DFT results

ruthenium (space group P63/mmc), substitutional-interstitial Si-N pair (Si on the Ru site), 96-atom host supercell, defects separated by 1.70 Å, no host atom adjacent to both, 4 ruthenium atoms next to the nitrogen; PBEsol on rescaled r2SCAN geometries (remark: not checked against measurements; the interaction reaches far, so further shells and periodic images may matter); binding energy of the complex (positive if association is favoured): 0.299 eV
molybdenum (space group Im-3m), F_Mo–H_i pair (with F off-center), 108-site supercell, F–H distance 2.37 Å, no shared host neighbors, F coordinated by 5 Mo and H by 3 Mo; PBEsol on rescaled r2SCAN geometries (remark: not checked against measurements; may include binding to the vacancy beside F; the interaction reaches far, so further shells and periodic images may matter); binding energy of the complex (positive if association is favoured): 0.994 eV
one B atom on free-standing monolayer 1H-MoS2 with a double S vacancy spanning both faces at minimum separation; r2SCAN+rVV10 (remark: barely checked against measurements); energy released on binding the free atom at its most stable site: 5.54 eV; relative stability vs an adatom on the pristine sheet at the deepest site (negative = more stable): -2.74 eV
one Sr atom on substrate-free monolayer 1H-WS2 with a W-centred vacancy including three of its first-shell S atoms (cut from the top face); HSE06+rVV10 on r2SCAN+rVV10 geometries (remark: the same calculation in r2SCAN+rVV10 missed its lab check); binding strength at the deepest site, measured from the isolated atom (positive if bound): 4.12 eV; saddle-point energy for permeation relative to the free atom: -2.19 eV; ΔE_min (ref. adatom on pristine sheet): -3.07 eV; ETS for penetration vs. adatom on the pristine sheet: -1.15 eV
one Hf atom on substrate-free monolayer 1H-WSe2 with a W-centred vacancy including three of its first-shell Se atoms (cut from the top face); RPBE on r2SCAN+rVV10 geometries (remark: the same calculation in r2SCAN+rVV10 missed its lab check); binding strength at the deepest site, measured from the isolated atom (positive if bound): 7.62 eV; ΔE_min (ref. adatom on pristine sheet): -6.63 eV
aluminum (space group Fm-3m), substitutional-interstitial Mo-H pair (Mo on the Al site), 108-site supercell, pair separation 1.75 Å, 4 common host neighbors, H coordinated by 5 Al; RPBE on rescaled r2SCAN geometries (remark: not checked against measurements); binding energy of the complex (positive if association is favoured): 0.204 eV
iridium (space group Fm-3m), complex of substitutional Cu_Ir with off-centre O_Ir, cell with 108 lattice sites, actual separation 3.34 Å, nominal site separation 3.85 Å, 2 bridging host atoms, O 3-fold coordinated to Ir; RPBE on rescaled r2SCAN geometries (remark: the same calculation in r2SCAN missed its lab check on indium's pairs in Cu and Ag; may include binding to the vacancy beside O); binding energy of the complex (positive if association is favoured): -0.006 eV
one Cl atom on free-standing graphene with a divacancy whose 4 rim atoms are replaced by O; rev-vdW-DF2 on r2SCAN+rVV10 geometries (remark: barely checked against measurements); energy released on binding the free atom at its most stable site: 1.83 eV; deepest-site energy referenced to half the gas-phase Cl2 energy, negative if favorable: -0.41 eV; relative stability vs an adatom on the pristine sheet at the deepest site (negative = more stable): -0.76 eV
single Sn atom on freestanding pristine monolayer PtSe2 in the 1T phase; RPBE on r2SCAN+rVV10 geometries (remark: the same calculation in r2SCAN+rVV10 missed its lab check; may not be converged; at its deepest site the atom has taken the place of one Pt, which it pushed off); binding strength at the deepest site, measured from the isolated atom (positive if bound): 1.47 eV
nickel monosilicide (space group Pnma), Ge–C complex, with Ge substituting for Si and C sitting off-center in the Ni vacancy,, MnP-type structure, 96-site supercell, pair separation 2.01 Å, ideal site separation 2.26 Å, 1 shared host neighbour(s), C coordinated by 3 Si and 1 Ni; RPBE on rescaled r2SCAN geometries (remark: not checked against measurements; may include binding to the vacancy beside C); binding energy of the complex (positive if association is favoured): -0.017 eV
copper (space group Fm-3m), Mo_Cu–Mo_Cu defect pair, 108-site supercell, pair separation 3.65 Å, lattice-site separation 3.57 Å, 4 common host neighbors; RPBE on rescaled r2SCAN geometries (remark: the same calculation in r2SCAN missed its lab check on indium's pairs in Cu and Ag; the interaction reaches far, so further shells and periodic images may matter); binding energy of the complex (positive if association is favoured): 0.150 eV
one Bi atom on a free-standing 1H-MoSe2 sheet with an O impurity on one Se site of the upper surface; HSE06+rVV10 on r2SCAN+rVV10 geometries (remark: the same calculation in r2SCAN+rVV10 missed its lab check); binding strength at the deepest site, measured from the isolated atom (positive if bound): 0.56 eV; saddle-point energy for permeation relative to the free atom: 4.10 eV; ΔE_min (ref. adatom on pristine sheet): -0.17 eV; ETS for penetration vs. adatom on the pristine sheet: 4.49 eV
RuAl (space group Pm-3m), H-O pair (interstitial H and interstitial O), CsCl type structure, 108-site supercell, 2.65 Å apart, sharing 1 host neighbour, H beside 2 Ru and 2 Al, O beside 2 Al and 2 Ru; PBEsol on rescaled r2SCAN geometries (remark: not checked against measurements); binding energy of the complex (positive if association is favoured): -0.048 eV
Cl/1H-WSe2 (one Cl atom, pristine free-standing monolayer); RPBE-D3(0) on r2SCAN+rVV10 geometries (remark: barely checked against measurements); energy released on binding the free atom at its most stable site: 1.05 eV; deepest-site energy referenced to half the gas-phase Cl2 energy, negative if favorable: 0.24 eV
one Re atom on substrate-free monolayer 1H-WSe2 with a W-centred vacancy including three of its first-shell Se atoms (cut from the top face); HSE06+rVV10 on r2SCAN+rVV10 geometries (remark: the same calculation in r2SCAN+rVV10 missed its lab check); binding strength at the deepest site, measured from the isolated atom (positive if bound): 7.71 eV; ΔE_min (ref. adatom on pristine sheet): -7.15 eV
one H atom on free-standing graphene with a Stone-Wales defect; RPBE-D3(0) on r2SCAN+rVV10 geometries (remark: barely checked against measurements); energy released on binding the free atom at its most stable site: 1.87 eV; deepest-site energy referenced to half the gas-phase H2 energy, negative if favorable: 0.41 eV; relative stability vs an adatom on the pristine sheet at the deepest site (negative = more stable): -1.04 eV
one V atom on a free-standing GaS monolayer missing one S atom from its upper face; RPBE on r2SCAN+rVV10 geometries (remark: the same calculation in r2SCAN+rVV10 missed its lab check); binding strength at the deepest site, measured from the isolated atom (positive if bound): 3.73 eV; saddle-point energy for permeation relative to the free atom: -0.93 eV; ΔE_min (ref. adatom on pristine sheet): -2.33 eV; ETS for penetration vs. adatom on the pristine sheet: 0.47 eV
copper dialuminide (space group I4/mcm), substitutional-interstitial Mn-F pair (Mn on the Cu site), θ structure, 96-site cell, d = 4.59 Å, no host atom neighbouring both, F with 2 Al neighbours; r2SCAN meta-GGA (remark: not checked against measurements; the functionals find different magnetic states); binding energy of the complex (positive if association is favoured): -0.009 eV
one O atom on free-standing graphene with a six-atom hole (one ring) whose 6 rim atoms are replaced by O; rev-vdW-DF2 on r2SCAN+rVV10 geometries (remark: barely checked against measurements); energy released on binding the free atom at its most stable site: 3.63 eV; deepest-site energy referenced to half the gas-phase O2 energy, negative if favorable: -0.56 eV; relative stability vs an adatom on the pristine sheet at the deepest site (negative = more stable): -1.45 eV
cobalt (space group Fm-3m), substitutional-interstitial Ti-O pair (Ti on the Co site), 108-site supercell, 3.08 Å separation, 3 shared host neighbours, O coordinated by 6 Co, antiparallel moments; r2SCAN meta-GGA (remark: not checked against measurements; r2SCAN overstates cobalt's moment); binding energy of the complex (positive if association is favoured): -0.018 eV
single Nb atom on freestanding pristine monolayer SnS2 in the 1T phase; HSE06+rVV10 on r2SCAN+rVV10 geometries (remark: the same calculation in r2SCAN+rVV10 missed its lab check; may not be converged; a lower state that displaces an atom of the sheet isn't counted); binding strength at the deepest site, measured from the isolated atom (positive if bound): 5.67 eV
one W atom on free-standing pristine monolayer 1T-PtSe2; HSE06+rVV10 on r2SCAN+rVV10 geometries (remark: the same calculation in r2SCAN+rVV10 missed its lab check; may not be converged; at its deepest site the atom has taken the place of one Pt, which it pushed off); binding strength at the deepest site, measured from the isolated atom (positive if bound): 5.36 eV
one Pb adatom on free-standing monolayer h-BN with a four-atom hole (one N and its three neighbours) whose 6 rim atoms are replaced by O; HSE06+rVV10 on r2SCAN+rVV10 geometries (remark: the same calculation in r2SCAN+rVV10 missed its lab check); binding strength at the deepest site, measured from the isolated atom (positive if bound): 0.53 eV; saddle-point energy for permeation relative to the free atom: 0.64 eV; ΔE_min (ref. adatom on pristine sheet): -0.02 eV; ETS for penetration vs. adatom on the pristine sheet: 1.15 eV
Cs adatom on freestanding 1H-MoS2 (monolayer) with one Mo atom substituted by Nb; rev-vdW-DF2 on r2SCAN+rVV10 geometries (remark: the same calculation in r2SCAN+rVV10 missed its lab check); binding strength at the deepest site, measured from the isolated atom (positive if bound): 3.71 eV; saddle-point energy for permeation relative to the free atom: 11.19 eV; ΔE_min (ref. adatom on pristine sheet): -1.87 eV; ETS for penetration vs. adatom on the pristine sheet: 13.04 eV
rhodium metal (space group Fm-3m), interstitial-substitutional C-F pair, with F replacing Rh and displaced from the ideal lattice site,, 108-site supercell, C–F distance 4.62 Å, no shared host neighbors, C coordinated by 6 Rh and F by 3 Rh; PBEsol on rescaled r2SCAN geometries (remark: not checked against measurements; may include binding to the vacancy beside F); binding energy of the complex (positive if association is favoured): 0.056 eV
one Cl atom on suspended single-layer hexagonal BN containing a one-ring (six-atom) vacancy with 6 edge atoms each passivated by a single H; rev-vdW-DF2 on r2SCAN+rVV10 geometries (remark: barely checked against measurements); energy released on binding the free atom at its most stable site: 0.91 eV; deepest-site energy referenced to half the gas-phase Cl2 energy, negative if favorable: 0.51 eV; relative stability vs an adatom on the pristine sheet at the deepest site (negative = more stable): -0.17 eV
one Sc atom on free-standing monolayer 1T-HfSe2 with two Se vacancies, one in each face and as close as they can be; HSE06+rVV10 on r2SCAN+rVV10 geometries (remark: the same calculation in r2SCAN+rVV10 missed its lab check; the empty opening is metastable); binding strength at the deepest site, measured from the isolated atom (positive if bound): 3.93 eV; ΔE_min (ref. adatom on pristine sheet): -0.37 eV
graphene (free-standing) with a six-atom, single-ring vacancy, plus one F atom; HSE06-D3(BJ) on r2SCAN+rVV10 geometries (remark: barely checked against measurements); energy released on binding the free atom at its most stable site: 5.29 eV; deepest-site energy referenced to half the gas-phase F2 energy, negative if favorable: -4.53 eV; relative stability vs an adatom on the pristine sheet at the deepest site (negative = more stable): -4.05 eV
one Ca atom on free-standing monolayer 1T-TiS2 with two S vacancies, one in each face and as close as they can be; rev-vdW-DF2 on r2SCAN+rVV10 geometries (remark: the same calculation in r2SCAN+rVV10 missed its lab check; includes a lasting relaxation of the sheet; the empty opening is metastable); binding strength at the deepest site, measured from the isolated atom (positive if bound): 4.20 eV; ΔE_min (ref. adatom on pristine sheet): 0.41 eV
one Pb atom on a free-standing trigonal-prismatic (1H) MoSe2 monolayer with two adjacent Se top-bottom pairs missing; HSE06+rVV10 on r2SCAN+rVV10 geometries (remark: the same calculation in r2SCAN+rVV10 missed its lab check); binding strength at the deepest site, measured from the isolated atom (positive if bound): 3.86 eV; saddle-point energy for permeation relative to the free atom: -2.49 eV; ΔE_min (ref. adatom on pristine sheet): -2.79 eV; ETS for penetration vs. adatom on the pristine sheet: -1.42 eV
one Cd atom on free-standing monolayer 1H-MoSe2 with one Se vacancy in the upper face; rev-vdW-DF2 on r2SCAN+rVV10 geometries (remark: the same calculation in r2SCAN+rVV10 missed its lab check); binding strength at the deepest site, measured from the isolated atom (positive if bound): 0.38 eV; saddle-point energy for permeation relative to the free atom: 4.46 eV; ΔE_min (ref. adatom on pristine sheet): -0.21 eV; ETS for penetration vs. adatom on the pristine sheet: 4.63 eV
one Sc atom on a free-standing 1H-MoSe2 sheet with an O impurity on one Se site of the upper surface; RPBE on r2SCAN+rVV10 geometries (remark: the same calculation in r2SCAN+rVV10 missed its lab check); binding strength at the deepest site, measured from the isolated atom (positive if bound): 2.73 eV; saddle-point energy for permeation relative to the free atom: -0.15 eV; ΔE_min (ref. adatom on pristine sheet): -1.44 eV; ETS for penetration vs. adatom on the pristine sheet: 1.15 eV